Calculated properties

## Ca2CuO3 (Immm), Sr substituting for Ca, 1 in 10
r2SCAN results
density of states within about 0.4 eV of the Fermi level: 0.126 states/eV per atom

## trigonal Pt2Bi3Te (platinum bismuth telluride) (P-3), substitutional molybdenum impurity at the bismuth site (Mo_Bi), 1 in 18
HSE06 results
density of states within about 0.4 eV of the Fermi level: 0.373 states/eV per atom

## C40 VSi2
LDA (VWN) results
density of states within about 0.4 eV of the Fermi level: 0.471 states/eV per atom

## A15 Nb3Pt (Pm-3n), W substituting for Pt, 1 in 8
r²SCAN+SOC results
density of states within about 0.4 eV of the Fermi level: 0.916 states/eV per atom

## Sc3ZrSn2N2 (P3m1), Mo substituting for Zr, 1 in 4
PBEsol results
density of states within about 0.4 eV of the Fermi level: 0.397 states/eV per atom

## rhombohedral ordered BaMg1.5Zn0.5 (R-3m), neutral interstitial hydrogen atom (H_i), 24-atom cell
PBEsol results
density of states within about 0.4 eV of the Fermi level: 0.837 states/eV per atom

## Cu3Au-type Pt3In, substitutional magnesium impurity at the indium site (Mg_In), 1 in 8
PBEsol results
density of states within about 0.4 eV of the Fermi level: 0.704 states/eV per atom

## rhombohedral Fe4NiGa2 intermetallic (R-3m)
r²SCAN+rVV10 results
density of states within about 0.4 eV of the Fermi level: 0.554 states/eV per atom
spin polarisation near the Fermi level: -30.13 %
largest spin moment on one atom: 2.677 μB

## orthorhombic Hf2Zr4CN5 (Pmmm), neutral antisite carbon on the nitrogen sublattice (C_N) (site 2 of 3), 48-atom cell
rev-vdW-DF2 results
density of states within about 0.4 eV of the Fermi level: 0.298 states/eV per atom

## monoclinic AuAg4CuSn4 intermetallic (Pm), substitutional lead impurity at the tin site (Pb_Sn) (next to 4 Ag, 1 Au, 2 Cu and 3 Sn), 12.5% Pb
TPSS results
density of states within about 0.4 eV of the Fermi level: 0.341 states/eV per atom

## MoP2 (Cmc21), In substituting for Mo, 8.33% In
PBEsol results
density of states within about 0.4 eV of the Fermi level: 0.250 states/eV per atom

## tetragonal In10Sn4Bi intermetallic (I4/m)
HSE06 results
remark: doubtful
density of states within about 0.4 eV of the Fermi level: 0.396 states/eV per atom

## NbW3Se4Te4 (P3m1), Mo substituting for W (site 2 of 3), 1 in 9
r2SCAN results
density of states within about 0.4 eV of the Fermi level: 0.244 states/eV per atom

## monoclinic ordered PtS1.25Te0.75 (Pm), neutral sulfur self-interstitial (S_i), 24-atom cell
r2SCAN results
density of states within about 0.4 eV of the Fermi level: 0.198 states/eV per atom

## tetragonal Pd4Pt5 intermetallic (I4/mmm)
PBEsol results
density of states within about 0.4 eV of the Fermi level: 1.605 states/eV per atom
shear modulus (Hill average): 66.71 GPa
Young's modulus (Hill average): 183.9 GPa
elastic constant C11: 350.5 GPa
elastic constant C12: 183.0 GPa
elastic constant C13: 221.4 GPa

## orthorhombic Mo5B2P (Fmmm)
HSE06 results
density of states within about 0.4 eV of the Fermi level: 0.502 states/eV per atom

## monoclinic Sc2Co2Si (scandium cobalt silicide) (C2/m), neutral silicon vacancy (V_Si), 35-atom cell
r2SCAN results
density of states within about 0.4 eV of the Fermi level: 0.886 states/eV per atom

## MoP (P-6m2), F substituting for P, 25% F
HSEsol results
density of states within about 0.4 eV of the Fermi level: 0.347 states/eV per atom

## orthorhombic ordered Hf0.5Zr0.5Cu3 (Pmm2), substitutional iron impurity at the copper site (Fe_Cu) (site 3 of 4), 1 in 24
HSEsol results
density of states within about 0.4 eV of the Fermi level: 0.375 states/eV per atom

## trigonal V8Ga2C3N3 (P-3m1)
AM05 results
density of states within about 0.4 eV of the Fermi level: 0.614 states/eV per atom

## monoclinic Ba3Zn4Si4 (barium zinc silicide) (C2/m)
r2SCAN results
density of states within about 0.4 eV of the Fermi level: 0.289 states/eV per atom

## tetragonal Ti2ZnSb3 (titanium zinc antimonide) (P-4m2), neutral antisite zinc on the antimony sublattice (Zn_Sb) (5-fold site), 24-atom cell
HSE06 results
density of states within about 0.4 eV of the Fermi level: 0.506 states/eV per atom

## MnPt5P (P4/mmm), neutral Mn vacancy, 28-atom cell
r2SCAN results
density of states within about 0.4 eV of the Fermi level: 0.535 states/eV per atom
spin polarisation near the Fermi level: 15.55 %
net spin moment of the cell: 13.83 μB
largest spin moment on one atom: 4.269 μB

## Li7Mn5O12 (P2/m), Fe substituting for Mn (site 1 of 3), 1 in 10
r2SCAN results
remark: doubtful: the cell isn't fully relaxed
density of states within about 0.4 eV of the Fermi level: 0.233 states/eV per atom
spin polarisation near the Fermi level: -21.57 %
net spin moment of the cell: 31.26 μB
largest spin moment on one atom: 3.693 μB